{"compound": "gallium zinc oxide (amorphous, 5 Ga per 1 Zn)", "system": "O atom (bonded to 2 Ga and 1 Zn at 1.82 to 2.28 Å), non-defective cell, melt-quench realization 5", "method": "HSE06 on r2SCAN geometries", "remark": "such values missed their lab check; a learned potential made the glass", "quadrupole coupling C_Q of ¹⁷O [MHz]": 5.10}
{"compound": "indium zinc oxide (amorphous, 2 In per 1 Zn)", "system": "O atom (bonded to 3 In and 1 Zn at 2.03 to 2.31 Å), non-defective cell, melt-quench realization 4", "method": "r2SCAN", "remark": "such values missed their lab check; a learned potential made the glass", "quadrupole coupling C_Q of ¹⁷O [MHz]": 2.83, "field-gradient asymmetry η": 0.48}
{"compound": "a-InGaZnO (In:Ga:Zn = 2:3:1)", "system": "O atom (of a hydroxyl; neighbours Ga at 1.90 Å (which has 5 O), In at 2.09 Å (6 O); H at 0.983 Å; 0.98 Å from the defect) at interstitial H (charge +1; as a hydroxyl; nearest metals Ga at 2.5 Å, Ga at 2.6 Å, Ga at 2.6 Å, Zn at 2.7 Å and In at 2.8 Å)", "method": "HSE06 on r2SCAN geometries", "remark": "such values missed their lab check; a learned potential made the glass", "quadrupole coupling C_Q of ¹⁷O [MHz]": 6.78, "field-gradient asymmetry η": 0.61}
{"compound": "a-InGaZnO (In:Ga:Zn = 3:2:1)", "system": "O atom (bonded to 3 In and 1 Ga; 3.68 Å from the defect) at interstitial H (charge -1; as a hydroxyl; nearest metals Ga at 2.4 Å, In at 2.8 Å, In at 3.0 Å, In at 3.2 Å and Ga at 3.2 Å)", "method": "LAK on r2SCAN geometries", "remark": "such values missed their lab check; a learned potential made the glass; it may ionize in a larger cell; metals trap two of the electrons, and in HSE06 such forms are almost never as stable as charge +1; includes a lasting rearrangement of the glass", "quadrupole coupling C_Q of ¹⁷O [MHz]": 2.12}
{"compound": "a-InGaZnO (In:Ga:Zn = 2:1:2)", "system": "O atom (bonded to 1 In, 1 Ga and 2 Zn; 2.56 Å from the defect) at two interstitial H from a split H2 (charge 0; as one H on metal and a hydroxyl; the metals nearest to either H are In at 1.9 Å, Zn at 2.4 Å, Zn at 2.4 Å, Zn at 2.5 Å and Zn at 2.5 Å)", "method": "HSE06 on r2SCAN geometries", "remark": "such values missed their lab check; a learned potential made the glass", "quadrupole coupling C_Q of ¹⁷O [MHz]": 3.52}
{"compound": "a-InGaZnO (In:Ga:Zn = 1:3:6)", "system": "O atom (bonded to 1 Ga and 2 Zn; 2.99 Å from the defect) at an O vacancy (charge 0; the missing O was bonded to 1 Ga and 3 Zn; nearest metals Ga at 1.6 Å, Zn at 1.6 Å, Zn at 2.1 Å, Zn at 2.4 Å and Ga at 3.4 Å)", "method": "HSE06 on r2SCAN geometries", "remark": "such values missed their lab check; a learned potential made the glass", "quadrupole coupling C_Q of ¹⁷O [MHz]": 5.15}
{"compound": "gallium zinc oxide (amorphous, 2 Ga per 1 Zn)", "system": "O atom (bonded to 2 Ga and 1 Zn; 2.72 Å from the defect) at interstitial H (charge -1; as a hydroxyl; nearest metals Ga at 2.4 Å, Zn at 2.5 Å, Zn at 2.6 Å, Zn at 2.6 Å and Ga at 2.7 Å)", "method": "LAK on r2SCAN geometries", "remark": "such values missed their lab check; a learned potential made the glass; metals trap two of the electrons; includes a lasting rearrangement of the glass", "quadrupole coupling C_Q of ¹⁷O [MHz]": 3.51}
{"compound": "gallium zinc oxide (amorphous, 1 Ga per 1 Zn)", "system": "O atom (bonded to 2 Ga and 1 Zn; 3.35 Å from the defect) at an O vacancy (charge 0; the missing O was bonded to 3 Ga; nearest metals Ga at 1.5 Å, Ga at 1.9 Å, Ga at 2.1 Å, Zn at 3.2 Å and Zn at 3.6 Å)", "method": "LAK on r2SCAN geometries", "remark": "such values missed their lab check; a learned potential made the glass; includes a lasting rearrangement of the glass", "quadrupole coupling C_Q of ¹⁷O [MHz]": 4.03}
{"compound": "In2O3 (amorphous)", "system": "O atom (bonded to 3 In at 2.04 to 2.17 Å) (the lower in coupling of 2 such), non-defective cell, melt-quench realization 7", "method": "HSE06 on r2SCAN geometries", "remark": "such values missed their lab check; a learned potential made the glass", "quadrupole coupling C_Q of ¹⁷O [MHz]": 5.23}
{"compound": "indium zinc oxide (amorphous, 1 In per 1 Zn)", "system": "O atom (bonded to 1 In and 2 Zn at 1.94 to 2.04 Å), non-defective cell, melt-quench realization 7", "method": "HSE06 on r2SCAN geometries", "remark": "such values missed their lab check; a learned potential made the glass", "quadrupole coupling C_Q of ¹⁷O [MHz]": 5.08}
{"compound": "amorphous In-Ga oxide (In:Ga = 1:1)", "system": "O atom (bonded to 3 In; 3.35 Å from the defect) at an O vacancy with one H 2.1 Å away (charge -1; as H on metal; the missing O was bonded to 2 In and 1 Ga; the metals nearest to the vacant site are Ga at 1.6 Å, In at 2.0 Å, In at 2.2 Å, In at 3.7 Å and Ga at 3.7 Å)", "method": "r2SCAN", "remark": "such values missed their lab check; a learned potential made the glass; it may ionize in a larger cell; metals trap two of the electrons, and in HSE06 such forms are almost never as stable as charge +1", "quadrupole coupling C_Q of ¹⁷O [MHz]": 5.83, "field-gradient asymmetry η": 0.34}
{"compound": "gallium zinc oxide (amorphous, 1 Ga per 5 Zn)", "system": "O atom (bonded to 1 Ga and 3 Zn at 1.89 to 2.25 Å), non-defective cell, melt-quench realization 3", "method": "r2SCAN", "remark": "such values missed their lab check; a learned potential made the glass; the sign means little, as η is near 1", "quadrupole coupling C_Q of ¹⁷O [MHz]": -2.80, "field-gradient asymmetry η": 0.93}
{"compound": "amorphous In-Ga-Zn oxide (In:Ga:Zn = 1:3:2)", "system": "O atom (bonded to 1 Ga and 2 Zn; 3.59 Å from the defect) at interstitial H (charge -1; as a hydroxyl; nearest metals Zn at 2.3 Å, Zn at 2.4 Å, Ga at 2.6 Å, In at 2.6 Å and In at 3.0 Å)", "method": "HSE06 on r2SCAN geometries", "remark": "such values missed their lab check; a learned potential made the glass; metals trap two of the electrons, and in HSE06 such forms are almost never as stable as charge +1", "quadrupole coupling C_Q of ¹⁷O [MHz]": 5.41}
{"compound": "InGaZnO4 (amorphous)", "system": "O atom (bonded to 2 Ga and 1 Zn; to 1 In, 1 Ga and 1 Zn without the defect; 2.12 Å from the defect) at an O vacancy holding one H (charge -1; as H on metal; the missing O was bonded to 1 In, 2 Ga and 1 Zn; nearest metals Zn at 1.9 Å, Ga at 1.9 Å, In at 2.5 Å, Ga at 2.9 Å and Ga at 3.1 Å)", "method": "r2SCAN", "remark": "such values missed their lab check; a learned potential made the glass; it may ionize in a larger cell; metals trap two of the electrons, and in HSE06 such forms are almost never as stable as charge +1; includes a lasting rearrangement of the glass", "quadrupole coupling C_Q of ¹⁷O [MHz]": 4.77, "field-gradient asymmetry η": 0.69}
{"compound": "amorphous In-Ga oxide (In:Ga = 1:5)", "system": "O atom (neighbours Ga at 1.78 Å (which has 4 O), Ga at 1.86 Å (5 O); 2.41 Å from the defect) at an O vacancy (charge +2; the missing O was bonded to 3 Ga; nearest metals Ga at 1.9 Å, Ga at 2.2 Å, Ga at 2.8 Å, Ga at 3.0 Å and Ga at 3.3 Å)", "method": "LAK on r2SCAN geometries", "remark": "such values missed their lab check; a learned potential made the glass; includes a lasting rearrangement of the glass", "quadrupole coupling C_Q of ¹⁷O [MHz]": 3.92, "field-gradient asymmetry η": 0.62}
{"compound": "indium zinc oxide (amorphous, 1 In per 3 Zn)", "system": "O atom (bonded to 2 In and 2 Zn; 3.33 Å from the defect) at an O vacancy with one H 3.7 Å away (charge -1; as H on metal; the missing O was bonded to 4 Zn; the metals nearest to the vacant site are Zn at 1.3 Å, Zn at 1.7 Å, Zn at 1.7 Å, Zn at 2.8 Å and In at 3.3 Å)", "method": "LAK on r2SCAN geometries", "remark": "such values missed their lab check; a learned potential made the glass; it may ionize in a larger cell; metals trap two of the electrons, and in HSE06 such forms are almost never as stable as charge +1; includes a lasting rearrangement of the glass", "quadrupole coupling C_Q of ¹⁷O [MHz]": 1.87}
{"compound": "a-InGaZnO (In:Ga:Zn = 1:4:1)", "system": "O atom (bonded to 1 In, 2 Ga and 1 Zn; 2.90 Å from the defect) at an O vacancy holding one H (charge +1; as H on metal; the missing O was bonded to 1 In, 1 Ga and 1 Zn; nearest metals Ga at 1.9 Å, In at 2.2 Å, Zn at 2.2 Å, Ga at 3.4 Å and Ga at 3.6 Å)", "method": "HSE06 on r2SCAN geometries", "remark": "such values missed their lab check; a learned potential made the glass", "quadrupole coupling C_Q of ¹⁷O [MHz]": 3.91}
{"compound": "indium zinc oxide (amorphous, 1 In per 5 Zn)", "system": "O atom (bonded to 4 Zn; 2.59 Å from the defect) at interstitial H (charge -1; as H on metal; nearest metals Zn at 1.7 Å, Zn at 1.8 Å, Zn at 2.2 Å, Zn at 2.7 Å and Zn at 2.7 Å)", "method": "r2SCAN", "remark": "such values missed their lab check; a learned potential made the glass; usually not the lowest form at this charge", "quadrupole coupling C_Q of ¹⁷O [MHz]": 2.18, "field-gradient asymmetry η": 0.82}
{"compound": "gallium zinc oxide (amorphous, 1 Ga per 2 Zn)", "system": "O atom (bonded to 1 Ga and 3 Zn; 3.39 Å from the defect) at an O vacancy with one H 2.8 Å away (charge -1; as H on metal; the missing O was bonded to 3 Ga; the metals nearest to the vacant site are Ga at 1.5 Å, Ga at 1.6 Å, Ga at 2.5 Å, Zn at 3.3 Å and Zn at 3.7 Å)", "method": "LAK on r2SCAN geometries", "remark": "such values missed their lab check; a learned potential made the glass; metals trap two of the electrons, and in HSE06 such forms are almost never as stable as charge +1", "quadrupole coupling C_Q of ¹⁷O [MHz]": 3.34}
{"compound": "a-InGaZnO (In:Ga:Zn = 5:1:6)", "system": "O atom (bonded to 3 In and 1 Zn; 3.88 Å from the defect) at interstitial H (charge +1; as a hydroxyl; nearest metals Zn at 2.4 Å, In at 2.5 Å, In at 2.6 Å, In at 2.7 Å and In at 3.0 Å)", "method": "r2SCAN", "remark": "such values missed their lab check; a learned potential made the glass; the structure isn't a minimum in HSE06", "quadrupole coupling C_Q of ¹⁷O [MHz]": -2.09, "field-gradient asymmetry η": 0.16}
{"compound": "indium gallium oxide (amorphous, 1 In per 2 Ga)", "system": "O atom (bonded to 1 In and 2 Ga; 3.64 Å from the defect) at interstitial H (charge -1; as a hydroxyl; nearest metals Ga at 2.4 Å, Ga at 2.5 Å, Ga at 2.5 Å, In at 2.9 Å and Ga at 3.2 Å)", "method": "LAK on r2SCAN geometries", "remark": "such values missed their lab check; a learned potential made the glass; metals trap two of the electrons, and in HSE06 such forms are almost never as stable as charge +1", "quadrupole coupling C_Q of ¹⁷O [MHz]": 5.17}
{"compound": "a-InGaZnO (In:Ga:Zn = 4:1:1)", "system": "O atom (bonded to 2 In and 1 Ga at 1.83 to 2.12 Å), non-defective cell, melt-quench realization 6", "method": "r2SCAN", "remark": "such values missed their lab check; a learned potential made the glass", "quadrupole coupling C_Q of ¹⁷O [MHz]": 6.26, "field-gradient asymmetry η": 0.37}
{"compound": "indium gallium oxide (amorphous, 2 In per 1 Ga)", "system": "O atom (bonded to 2 In and 1 Ga; to 3 In and 1 Ga without the defect; 2.98 Å from the defect) at interstitial H (charge -1; as a hydroxyl; nearest metals In at 2.8 Å, In at 2.8 Å, In at 3.0 Å, In at 3.0 Å and In at 3.2 Å)", "method": "LAK on r2SCAN geometries", "remark": "such values missed their lab check; a learned potential made the glass; metals trap two of the electrons, and in HSE06 such forms are almost never as stable as charge +1; includes a lasting rearrangement of the glass", "quadrupole coupling C_Q of ¹⁷O [MHz]": 5.37}
{"compound": "a-InGaZnO (In:Ga:Zn = 1:2:1)", "system": "O atom (bonded to 1 In and 3 Zn; 3.69 Å from the defect) at an O vacancy (charge +2; the missing O was bonded to 2 In, 1 Ga and 1 Zn; nearest metals In at 2.3 Å, In at 2.5 Å, Ga at 2.5 Å, Zn at 2.5 Å and In at 3.3 Å)", "method": "LAK on r2SCAN geometries", "remark": "such values missed their lab check; a learned potential made the glass", "quadrupole coupling C_Q of ¹⁷O [MHz]": -2.12}
{"compound": "a-InGaZnO (In:Ga:Zn = 2:1:3)", "system": "O atom (bonded to 4 In; 3.62 Å from the defect) at an O vacancy holding one H (charge +1; as H on metal; the missing O was bonded to 1 In and 2 Zn; nearest metals Zn at 1.8 Å, In at 2.0 Å, Zn at 2.6 Å, Zn at 3.4 Å and Zn at 3.4 Å)", "method": "r2SCAN", "remark": "such values missed their lab check; a learned potential made the glass", "quadrupole coupling C_Q of ¹⁷O [MHz]": -3.45, "field-gradient asymmetry η": 0.65}
{"compound": "indium gallium oxide (amorphous, 3 In per 1 Ga)", "system": "O atom (bonded to 3 In and 1 Ga; 3.17 Å from the defect) at an O vacancy with one H 2.3 Å away (charge -1; as H on metal; the missing O was bonded to 4 In; the metals nearest to the vacant site are Ga at 1.6 Å, In at 2.2 Å, In at 2.3 Å, In at 2.6 Å and In at 3.7 Å)", "method": "LAK on r2SCAN geometries", "remark": "such values missed their lab check; a learned potential made the glass; it may ionize in a larger cell; metals trap two of the electrons, and in HSE06 such forms are almost never as stable as charge +1", "quadrupole coupling C_Q of ¹⁷O [MHz]": -1.80}
{"compound": "a-InGaZnO (In:Ga:Zn = 10:1:1)", "system": "O atom (bonded to 2 In and 1 Ga; 3.54 Å from the defect) at interstitial H (charge -1; as a hydroxyl; nearest metals In at 2.6 Å, In at 2.6 Å, In at 2.7 Å, In at 2.8 Å and In at 3.1 Å)", "method": "LAK on r2SCAN geometries", "remark": "such values missed their lab check; a learned potential made the glass; it may ionize in a larger cell; metals trap two of the electrons, and in HSE06 such forms are almost never as stable as charge +1", "quadrupole coupling C_Q of ¹⁷O [MHz]": 3.06}
{"compound": "amorphous In-Ga-Zn oxide (In:Ga:Zn = 3:1:1)", "system": "O atom (bonded to 3 In and 1 Ga; 2.77 Å from the defect) at an O vacancy holding one H (charge +1; as H on metal; the missing O was bonded to 4 In; nearest metals In at 2.1 Å, In at 2.2 Å, In at 2.6 Å, In at 2.6 Å and In at 3.7 Å)", "method": "r2SCAN", "remark": "such values missed their lab check; a learned potential made the glass", "quadrupole coupling C_Q of ¹⁷O [MHz]": -1.42, "field-gradient asymmetry η": 0.49}
{"compound": "amorphous In-Ga-Zn oxide (In:Ga:Zn = 3:1:2)", "system": "O atom (bonded to 1 In, 1 Ga and 2 Zn; 3.05 Å from the defect) at interstitial H (charge -1; as H on metal; nearest metals Ga at 1.7 Å, In at 1.9 Å, In at 2.3 Å, Zn at 3.2 Å and Ga at 3.5 Å)", "method": "r2SCAN", "remark": "such values missed their lab check; a learned potential made the glass; usually not the lowest form at this charge", "quadrupole coupling C_Q of ¹⁷O [MHz]": -2.16, "field-gradient asymmetry η": 0.73}
{"compound": "amorphous In-Zn oxide (In:Zn = 5:1)", "system": "O atom (bonded to 2 In and 1 Zn at 1.84 to 2.07 Å), defect-free, quenched sample 4", "method": "r2SCAN", "remark": "such values missed their lab check; a learned potential made the glass", "quadrupole coupling C_Q of ¹⁷O [MHz]": 4.06, "field-gradient asymmetry η": 0.55}
{"compound": "indium zinc oxide (amorphous, 1 In per 2 Zn)", "system": "O atom (bonded to 1 In and 3 Zn at 1.90 to 2.26 Å), non-defective cell, melt-quench realization 6", "method": "HSE06 on r2SCAN geometries", "remark": "such values missed their lab check; a learned potential made the glass", "quadrupole coupling C_Q of ¹⁷O [MHz]": -2.26}